First-principles data

PBE0-D3(BJ)//ωB97X-D3(BJ) run on gas-phase dissociative electron attachment e⁻ + Ni(CNMe) → Ni⁻ + CNMe, CNMe: methyl isocyanide (remark: not checked against measurements; the double hybrid and the other functionals disagree) finished: minimum energy thermochemically required for the reaction at 0 K = 0.32 eV
CCSD(T)//ωB97X-D3(BJ) run on the gas-phase dissociative ionization e⁻ + SiH2(OMe) → SiH(OMe) + H⁺ + 2 e⁻ (remark: not checked against measurements) finished: minimum energy thermochemically required for the reaction at 0 K = 15.89 eV
CCSD(T)//ωB97X-D3(BJ) run on the gas-phase dissociative electron attachment e⁻ + ZrOI → ZrI + O⁻ (remark: not checked against measurements; some of this molecule's thresholds have a large triples correction; a ground state's spin is unsure) finished: minimum energy thermochemically required for the reaction at 0 K = 6.68 eV
PBE0-D3(BJ)//ωB97X-D3(BJ) run on gas-phase dissociative ionization e⁻ + c-C4H3F5 → C4H2F5⁺ (SMILES FC1[CH]C(F)(F)C1(F)F) (rearranged) + H + 2 e⁻, parent molecule: 1,1,2,2,3-pentafluorocyclobutane finished: minimum energy thermochemically required for the reaction at 0 K = 12.28 eV
CCSD(T)//ωB97X-D3(BJ) run on gas-phase dissociative ionization e⁻ + Rh(allyl)(CO) → Rh(CO)⁺ + allyl + 2 e⁻ (remark: not checked against measurements; a large triples correction) finished: minimum energy thermochemically required for the reaction at 0 K = 10.92 eV
CCSD(T)//ωB97X-D3(BJ) run on gas-phase DEA channel Ta(OH)₃ + e⁻ → Ta(OH)₂⁻ + OH (remark: not checked against measurements) finished: minimum energy thermochemically required for the reaction at 0 K = 4.79 eV
B2GP-PLYP-D3(BJ)//ωB97X-D3(BJ) run on gas-phase dissociative ionization e⁻ + SnCp2 → SnCp⁺ + Cp + 2 e⁻ (remark: not checked against measurements) finished: minimum energy thermochemically required for the reaction at 0 K = 7.98 eV
ωB97M-V//ωB97X-D3(BJ) run on reaction InCl₃(NH₃)(g) + e⁻ → InCl₃(g) + NH₃⁺(g) + 2e⁻ (remark: not checked against measurements) finished: minimum energy thermochemically required for the reaction at 0 K = 11.35 eV